Calculations on an In atom (with a share of the trapped electrons; neighbours O at 2.05, 2.22, 2.31, 2.32 and 2.47 Å; nearest metal In at 2.84 Å; 2.14 Å from the defect) at an O vacancy (charge 0; the missing O was bonded to 3 In and 1 Zn; nearest metals In at 1.3 Å, In at 2.1 Å, Zn at 2.2 Å, In at 2.9 Å and Ga at 3.0 Å) in amorphous InGaZnO4 with r²SCAN (remark: such values missed their lab check, which had only other elements; a learned potential made the glass) yield a quadrupole coupling constant C_Q of ¹¹⁵In of -342 MHz and an asymmetry parameter of the nuclear quadrupole interaction of 0.45.